Relaxed structures from a DFT study of N2H4 adsorbed on fluorinated bixbyite Y2O3(111), with 3.1 bridging F per nm²

They can include metastable forms and reference structures, such as a clean host or a free molecule. Learned potentials proposed many of the starting structures, and made any amorphous part.

A slab (F12H4N2O66Y48), relaxed in r2SCAN+rVV10 with the first 43 atoms held:
132
Lattice="14.9658 0 0 -7.4829 12.9608 0 0 0 26" pbc="T T F"
F 4.047 0.017 5.001
F 12.923 3.493 5
F 5.474 9.456 5.006
F 0.049 6.609 5.212
F -1.782 9.61 5.212
F 1.732 9.696 5.212
O 3.622 6.319 5.573
O -3.82 6.661 5.574
O 0.197 12.935 5.573
O 10.936 0.109 5.799
O 9.258 3.16 5.781
O 2.113 3.43 5.799
O 5.593 3.358 5.781
O 7.597 6.435 5.781
O 9.4 9.412 5.8
Y -1.974 5.538 6.064
Y 3.67 8.479 6.064
Y -1.698 11.896 6.064
Y 3.773 2.04 6.223
Y 7.346 2.067 6.154
Y 11.31 2.242 6.223
Y 9.499 5.325 6.154
Y 5.602 5.561 6.154
Y 7.366 8.671 6.223
Y 0 8.637 6.348
Y 1.764 5.469 6.401
Y -3.626 8.694 6.401
Y 1.86 11.75 6.401
Y 0.272 2.369 6.498
Y -5.563 11.536 6.499
Y 5.291 12.004 6.497
O 1.866 0.789 6.745
O 13.347 1.215 6.743
O 7.237 10.947 6.746
O 5.519 0.789 7.097
O 11.52 4.381 7.097
O -0.263 4.499 7.071
O 5.409 7.783 7.095
O 3.713 10.479 7.072
O -3.451 10.934 7.072
O -1.658 7.551 7.281
O 1.77 7.746 7.28
O -0.112 10.617 7.281
O 7.58 2.311 8.299
O 5.695 5.229 8.296
O 9.154 5.394 8.293
O 11.043 1.943 8.462
O 3.651 2.415 8.462
O 7.748 8.586 8.456
O 2.033 5.145 8.618
O -4.051 8.62 8.614
O 2.005 12.146 8.615
O 0.251 2.15 8.726
O -5.745 11.665 8.724
O 5.505 12.106 8.721
Y 2.117 0.929 9.102
Y 13.102 1.369 9.104
Y 7.237 10.658 9.099
Y 5.634 1.327 9.188
Y 10.982 4.2 9.181
Y 5.812 7.41 9.186
Y 0 4.336 9.316
Y 7.476 4.313 9.345
Y -3.731 10.783 9.314
Y 3.741 10.807 9.295
Y 9.313 7.302 9.435
Y 9.147 1.222 9.452
Y 3.97 4.417 9.45
Y 1.868 7.267 9.505
Y -2.131 7.695 9.502
Y 0.244 10.937 9.505
O -0.247 6.506 9.88
O 1.994 9.497 9.868
O -1.725 9.917 9.871
O 4.031 0.002 10.007
O 12.936 3.49 10.01
O 5.479 9.464 9.998
O 11.277 6.197 10.146
O 7.213 0.055 10.172
O 3.929 6.676 10.169
O 5.789 3.215 10.373
O 9.27 3.394 10.371
O 7.367 6.328 10.367
O 13.194 0.888 11.338
O 1.65 1.092 11.335
O 7.609 10.981 11.337
O 9.565 0.854 11.543
O 3.442 4.24 11.535
O 9.42 7.853 11.521
O 3.76 11.129 11.526
O 0.265 4.181 11.56
O -4.014 10.626 11.557
O 1.638 7.425 11.831
O -1.944 7.816 11.782
O 0.262 10.654 11.838
Y -0.279 6.329 12.143
Y 2.202 9.594 12.078
Y -1.891 10.023 12.142
Y -1.757 3.19 12.218
Y 5.624 9.858 12.204
Y -3.854 12.883 12.212
Y 0.002 0.002 12.262
Y 3.649 6.384 12.403
Y 11.148 6.579 12.356
Y 0.124 12.919 12.398
Y 9.356 3.059 12.519
Y 5.453 3.304 12.522
Y 7.603 6.572 12.516
Y 11.313 0.162 12.552
Y 1.964 3.093 12.555
Y 9.175 9.7 12.556
O 4.028 8.534 12.814
O -1.911 12.163 12.836
O 7.361 2.184 12.89
O -2.119 5.232 12.872
O 9.349 5.267 12.874
O 5.695 5.473 12.889
O 3.806 1.955 13.065
O 11.358 2.322 13.064
O 7.275 8.676 13.068
F -0.056 2.037 13.409
F 5.748 11.899 13.408
F -5.694 11.982 13.411
F 2.008 12.116 13.629
F 2.075 5.137 13.654
F -4.08 8.534 13.673
H -1.685 7.206 14.335
N -0.773 7.645 14.449
N -1.002 9.074 14.429
H -0.103 9.53 14.555
H -1.582 9.353 15.219
H -0.425 7.354 15.36
